Compound, System, Theory, Remark, ¹⁷O quadrupolar coupling constant C_Q [MHz], Electric-field-gradient (EFG) asymmetry η
amorphous InGaZnO4 quenched at 270 K/ps, "O atom (bonded to 1 Ga and 3 Zn at 1.83 to 2.24 Å), undefected host, quenched structure no. 3", DFT (r2SCAN), such values missed their lab check; a learned potential made the glass, -3.08, 0.84